Simulation summary

[r2SCAN+rVV10] zinc-blende scandium monophosphide: bulk modulus B0 = 69 GPa
[DFT (r2SCAN)] SrHf18C4N17 [No. 12]: bulk modulus B0 = 170 GPa
[DFT (r2SCAN)] LuIrIn [P-62m]: bulk modulus B0 = 127 GPa
[DFT (PBEsol)] RuRh4Pd2 [No. 166]: bulk modulus B0 = 272 GPa
[r2SCAN+rVV10] Ba5Ru2O9I2 [No. 160]: bulk modulus B0 = 36 GPa
[DFT (r2SCAN)] Ba5Sc2Nb14O23F2 [No. 139]: bulk modulus B0 = 162 GPa
[r2SCAN+rVV10] MgAl2Te2S2 [No. 164]: bulk modulus B0 = 32 GPa
[DFT (r2SCAN)] titanium(IV) oxide [No. 12]: bulk modulus B0 = 99 GPa [measured: TiO2 (rutile, P42/mnm): bulk modulus = 209 GPa (from high-pressure experiments)]
[DFT (r2SCAN)] Nb3Ge2N2 [No. 187]: bulk modulus B0 = 207 GPa
[DFT (r2SCAN)] Ti2VC3 [No. 164]: bulk modulus B0 = 283 GPa
[DFT (r2SCAN)] LuSnF7 [P21/c]: bulk modulus B0 = 58 GPa
[DFT (r2SCAN)] TiTa11WSi3B14 [No. 59]: bulk modulus B0 = 284 GPa